Simulation summary

| formula | space group | case | theory | result | experiment |
|---|---|---|---|---|---|
| monoclinic Cd₃Zn₄SSe₆ | Cm, no. 8 | uniaxially strained by -0.75% along [010] | HSE06 | lattice constant a 13.75 Å; lattice parameter b 4.082 Å; c-axis lattice parameter 12.49 Å; ρ_calc 5.261 g/cc; average nearest-neighbour interatomic distance 2.483 Å; shortest Se nearest-neighbour distance 2.455 Å | - |
| trigonal In₄Ga₂Te₃Se₃ | P3m1, no. 156 | - | HSE06+D3 | lattice constant a 4.093 Å; c-axis lattice parameter 25.97 Å; ρ_calc 5.369 g/cc; average nearest-neighbour interatomic distance 2.658 Å; shortest In nearest-neighbour distance 2.614 Å; d_max from In to its first coordination shell 2.792 Å | - |
| Fe4PtPd | F-43m | - | PBEsol | lattice constant a 6.653 Å; ρ_calc 11.84 g/cc; average nearest-neighbour interatomic distance 2.485 Å; shortest Pt nearest-neighbour distance 2.758 Å; d_max from Pt to its first coordination shell 2.881 Å | - |
| tetragonal V₂CoIrSi₂ | P-4m2, no. 115 | uniaxially strained by -2% along [110] | HSE06 | lattice constant a 3.865 Å; c-axis lattice parameter 11.23 Å; ρ_calc 8.100 g/cc; average nearest-neighbour interatomic distance 2.369 Å; shortest Co nearest-neighbour distance 2.328 Å; d_max from Co to its first coordination shell 2.348 Å | - |
| tetragonal HfGeO₄ | I4₁/a, no. 88 | - | HSE06 | lattice constant a 4.837 Å; c-axis lattice parameter 10.45 Å; ρ_calc 8.559 g/cc | a = 4.862 Å (scheelite, X-ray diffraction) |
| orthorhombic Al₅PAs₃Sb | Imm2, no. 44 | Imm2 site ordering, fraction of unlike pairs = 40% | HSE06 | lattice constant a 4.058 Å; lattice parameter b 4.058 Å; c-axis lattice parameter 28.66 Å; ρ_calc 3.606 g/cc; average nearest-neighbour interatomic distance 2.466 Å | - |
| trigonal Mg₆SeS₂Te₃ | P31m, no. 157 | - | HSE06 | lattice constant a 7.484 Å; c-axis lattice parameter 7.023 Å; ρ_calc 3.274 g/cc; average nearest-neighbour interatomic distance 2.558 Å; shortest Te nearest-neighbour distance 2.724 Å; d_max from Te to its first coordination shell 2.803 Å | - |
| trigonal PbSiP₂ | P3m1, no. 156 | - | rev-vdW-DF2 | lattice constant a 3.749 Å; c-axis lattice parameter 8.605 Å; ρ_calc 4.712 g/cc; average nearest-neighbour interatomic distance 2.364 Å; shortest Pb nearest-neighbour distance 2.646 Å; d_max from Pb to its first coordination shell 2.646 Å | - |